loss of one H atom from adsorbed C2H4 to the Mo(111) surface, leaving CH2CH* and H* by optB88-vdW//rev-vdW-DF2 (remark: not checked against measurements) => reaction energy E_rxn, non-interacting separate adsorbates -0.08 eV
AlN (F-43m), shifted (110) APB, after shear displacement parallel to the boundary plane, starting from the ideal structure by r2SCAN => dilatation normal to the fault plane 0.218 Å